Simulation summary

crystal; space group; functional; result
CsUO2(SeO3)Cl; P21/c; r2SCAN + spin-orbit coupling; "VB spin splitting 0.00 meV; spin-splitting parameter α of the valence band 0.00 eV Å; conduction-electron spin splitting 0.00 meV; conduction-band spin-splitting constant α 0.00 eV Å"
Ba2Ca2P2S; I4/mmm; r2SCAN + spin-orbit coupling; "VB spin splitting 0.00 meV; spin-splitting parameter α of the valence band 0.00 eV Å; conduction-electron spin splitting 0.00 meV; conduction-band spin-splitting constant α 0.00 eV Å"
P4Re; Pbca; r2SCAN + spin-orbit coupling; "VB spin splitting 0.00 meV; spin-splitting parameter α of the valence band 0.00 eV Å; conduction-electron spin splitting 0.00 meV; conduction-band spin-splitting constant α 0.00 eV Å"
Li4TlF7; F-43m; r2SCAN + spin-orbit coupling; "VB spin splitting 0.00 meV; conduction-electron spin splitting 0.00 meV"
K2MoO4; C2/m; r2SCAN + spin-orbit coupling; "VB spin splitting 0.00 meV; spin-splitting parameter α of the valence band 0.00 eV Å; conduction-electron spin splitting 0.00 meV; conduction-band spin-splitting constant α 0.00 eV Å"
CaI4In2; C2/m; r2SCAN + spin-orbit coupling; "VB spin splitting 0.00 meV; spin-splitting parameter α of the valence band 0.00 eV Å; conduction-electron spin splitting 0.00 meV; conduction-band spin-splitting constant α 0.00 eV Å"
AgRbSe4Y2; Cmcm; r2SCAN + spin-orbit coupling; "VB spin splitting 0.00 meV; spin-splitting parameter α of the valence band 0.00 eV Å; conduction-electron spin splitting 0.00 meV; conduction-band spin-splitting constant α 0.00 eV Å"
RaCuScS3; Cmcm; r2SCAN + spin-orbit coupling; "VB spin splitting 0.00 meV; spin-splitting parameter α of the valence band 0.00 eV Å; conduction-electron spin splitting 0.00 meV; conduction-band spin-splitting constant α 0.00 eV Å"
C10H24N2O2; P21; r2SCAN + spin-orbit coupling; "VB spin splitting 0.00 meV; conduction-electron spin splitting 0.00 meV"
AsKNa2O4; Pmn21; r2SCAN + spin-orbit coupling; "VB spin splitting 0.00 meV; conduction-electron spin splitting 0.00 meV"
Cs3H8Rb5; R-3m; r2SCAN + spin-orbit coupling; "VB spin splitting 0.00 meV; spin-splitting parameter α of the valence band 0.00 eV Å; conduction-electron spin splitting 0.00 meV; conduction-band spin-splitting constant α 0.00 eV Å"
Ac2LaNa3Te6; C2/m; r2SCAN + spin-orbit coupling; "VB spin splitting 0.00 meV; spin-splitting parameter α of the valence band 0.00 eV Å; conduction-electron spin splitting 0.00 meV; conduction-band spin-splitting constant α 0.00 eV Å"
GeI2Sr4Te; P2/m; r2SCAN + spin-orbit coupling; "VB spin splitting 0.00 meV; spin-splitting parameter α of the valence band 0.00 eV Å; conduction-electron spin splitting 0.00 meV; conduction-band spin-splitting constant α 0.00 eV Å"
C14H21NO4; P-1; r2SCAN + spin-orbit coupling; "VB spin splitting 0.00 meV; spin-splitting parameter α of the valence band 0.00 eV Å; conduction-electron spin splitting 0.00 meV; conduction-band spin-splitting constant α 0.00 eV Å"
C30H44N2O4; P-1; r2SCAN + spin-orbit coupling; "VB spin splitting 0.00 meV; spin-splitting parameter α of the valence band 0.00 eV Å; conduction-electron spin splitting 0.00 meV; conduction-band spin-splitting constant α 0.00 eV Å"
Ca2O4Sn; Pccn; r2SCAN + spin-orbit coupling; "VB spin splitting 0.00 meV; spin-splitting parameter α of the valence band 0.00 eV Å; conduction-electron spin splitting 0.00 meV; conduction-band spin-splitting constant α 0.00 eV Å"